[r2SCAN with HSE06 band edges] LaCuTeS (space group P2_1/c, no. 14), nitrogen substituting for sulfur, at the chemical potential limit most favorable to the defect: energy of defect formation with the Fermi level at the gap centre = 2.21 eV